Computed values

Crystal	Space group	System	Functional	Remark	Net moment [μB per atom]
Sr2RuSnO6	I4/m	-1.2% uniaxial strain along [100]	PBE	not the ground state	0.2
orthorhombic Ge1 Mn1 O4	Cmmm	-	revPBE	-	0.0
trigonal F18 K6 Mn2 Ti1	P-3m1	-	r²SCAN	-	0.2
monoclinic Ag5 Mn1 V1	Cm	+1.12% shear, axes [010] and [001]	PBEsol	not the ground state	0.9